DFT results

Task: estimate the RPBE//rev-vdW-DF2 result for dissociation of I from adsorbed SiI₂OC(CH₃)(CHC(CH₃)(O)), leaving SiIOC(CH₃)(CHC(CH₃)(O))* with I* also adsorbed, on the Si-terminated (111) facet of CoSi₂ (remark: not checked against measurements).
Answer: reaction energy relative to isolated adsorbed species, without coadsorbate interactions -0.27 eV

Task: estimate the RPBE on r²SCAN+rVV10 geometries result for a tetragonal KNbO₃(001) film (space group P4mm) between two short-circuited SrO-terminated SrRuO₃(001) electrodes (17 cation layers, NbO₂-terminated, cubic perovskite SrRuO₃ strained to match the film, abrupt interfaces, single domain) (remark: not checked against measurements; carriers spilled into the film in r2SCAN+rVV10, so barriers and fields reflect a pinned band edge, not the interface).
Answer: out-of-plane electric field E_z inside the film (negative if antiparallel to P) -1.7 MV/cm

Q: What does PBE0-D3(BJ)//ωB97X-D3(BJ) give for the reactant complex of the gas-phase protolysis ScCl3 + HCOOH → Sc(HCOO)Cl2 + HCl (singlet) (remark: not checked against measurements)?
A: The relative enthalpy at 298 K (vs. separated reactants) is -152.1 kJ mol⁻¹.

Task: estimate the LAK result for oxygen vacancy defect in an amorphous SiO₂ capacitor with top and bottom TaN(001) electrodes and 4.0 more oxygen atoms per nm² (at interface 1, 2.2 Å away from the last atomic plane of the electrode, bonded to 1×Si and 1×Ta, 8.0×10¹³ cm⁻²) (remark: one site in one model; not checked against measurements).
Answer: E_form (E_F = electrode Fermi level, μ referenced to molecular O₂) 6.13 eV and energy cost of taking O from this site to the nearer interface (negative = energy gain) 2.26 eV